We ran DFT (r2SCAN) on a thin (11-20)-oriented layer of KCuTe (~11 Å thick, indexed on the ordered crystal's axes, outermost K replaced by Cs) and found that its CBM depth below vacuum is 1.73 eV.

When the (110) surface of SrCaHgP2 in Cmc21 (12.3 Å film) is calculated with vdW-DF-C09 (remark: doubtful: it includes the strain energy of another functional's geometry), the surface energy γ is 1.25 J/m2.

We ran hybrid DFT (HSE06) on a N atom occupying an O lattice site (site 11 of 12) in Fe9Al15O32 in C2/m, monoclinic (1-in-32 replacement) (remark: not the ground state) and found that its total spin moment per cell is 38 μ_B and its maximum site-projected spin moment is 4.074 μ_B.

We ran r2SCAN+D3(BJ)-ATM+SOC on CsK2At3 in P-3m1 and found that its calculated VBM–CBM gap is 2.73 eV.

We ran HSE12s on the Ta3Mo(1 0 1) surface in P4/nmm, tetragonal (9.4 Å thick) (remark: doubtful: it includes the strain energy of another functional's geometry) and found that its surface energy γ is 3.07 J/m2.

When a neutral V vacancy in TiVSi4 in C2/m (36-atom cell, from the pure elements) is calculated with mBEEF (remark: doubtful: it includes the strain energy of another functional's geometry), the defect formation enthalpy ΔH_f is 1.47 eV.

When a Be atom occupying an O lattice site (site 1 of 3) in gamma-Ti3O5 (1-in-20 replacement) is calculated with SevenNet-0 (machine-learned potential), the substitution energy E_sub is 5.71 eV.

We ran DFT (r2SCAN) on Ca3Ni7SiGe in R3m and found that its ΔE_f is -0.33 eV atom⁻¹.

We ran r2SCAN+rVV10 on NiAuSn2 in Pmmn and found that its density of electronic states g(E) within roughly 0.2 eV on either side of the Fermi level is 0.396 states/eV per atom.

When CdHgZn6Se8 in P-42m, tetragonal is calculated with hybrid DFT (HSE06), the calculated largest energy gap near the Fermi level is 1.858 eV and the calculated gap between the highest occupied and lowest unoccupied levels is 1.858 eV.

We ran DFT (r2SCAN) on a neutral Br vacancy defect in RbMnVBr6 in P312, trigonal (27 atoms/cell) and found that its average outward relaxation of the first-neighbor shell around the defect is 0.410 Å and its displacement d_max of the most displaced host atom is 0.453 Å.

When Hf2CSb in P63/mmc, hexagonal is calculated with PET-OMat-S (machine-learned potential), the volume per atom is 17.5 Å³/atom.

We ran hybrid DFT (HSE06) on the (100) surface of CaAgCuSi2 in I-4m2 (6.2 Å film) and found that its calculated VBM–CBM gap is 0.00 eV.

When Y5Zr3N8 in R-3m is calculated with hybrid DFT (HSE06), the density of electronic states g(E) within roughly 0.4 eV on either side of the Fermi level is 0.181 states/eV per atom.

We ran DFT (r2SCAN) on a Co atom occupying a Nb lattice site in lithium niobite (LiNbO2) (25% Co doping) and found that its a is 2.896 Å, its unit-cell parameter c is 10.31 Å, its ⟨d⟩ from the doped site to its 6 NNs is 2.068 Å and its ΔV_atom/V_atom is -1.707 %.

When a neutral Ga vacancy defect (site 2 of 2) in LiAgGa2S4 in I-4, tetragonal (vs. pure elements, 32 atoms/cell) is calculated with MACE-MPA-0+D3(BJ) (machine-learned potential), the defect formation enthalpy ΔH_f is 4.96 eV.

We ran DFT (PBEsol) on the (110) surface of Ga2SnTe in I-42d (13.1 Å film) and found that its valence band maximum below the vacuum level is 4.42 eV.

When a Na atom occupying a Sn lattice site in yuanjiangite (AuSn) (1-in-16 replacement) is calculated with hybrid DFT (HSE06), the density of electronic states g(E) within roughly 0.4 eV on either side of the Fermi level is 0.295 states/eV per atom.

We ran SCAN0 on a neutral Sn-on-Si antisite in SnGe2Si3N8 in R-3m, rhombohedral (28 atoms/cell) and found that its calculated largest energy gap near the Fermi level is 4.204 eV and its calculated gap between the highest occupied and lowest unoccupied levels is 4.204 eV.

When the Ga5P3As2(1 0 0) surface in Imm2, orthorhombic (7.8 Å thick) is calculated with LDA+SOC, the CBM depth below vacuum is 4.32 eV.

We ran DFT (PBEsol) on a Ru atom occupying a Rh lattice site (11-fold site) in SrRh6Sb3As in P-6m2, hexagonal (1-in-18 replacement) and found that its density of electronic states g(E) within roughly 0.4 eV on either side of the Fermi level is 0.468 states/eV per atom.

We ran r2SCAN+SOC on K4Mg4As2BiSb in I4mm, tetragonal and found that its ΔE_f is -0.74 eV atom⁻¹.

When a Nb atom occupying a Zr lattice site in ZrMoSi4C6 in Pmm2, orthorhombic (1-in-4 replacement) is calculated with hybrid DFT (HSE06), the density of electronic states g(E) within roughly 0.4 eV on either side of the Fermi level is 0.136 states/eV per atom.

We ran hybrid DFT (HSE06) on the (010) surface of BaZn2Al5 in Immm (11.0 Å film) (remark: doubtful: it includes the strain energy of another functional's geometry) and found that its surface energy γ is 0.88 J/m2.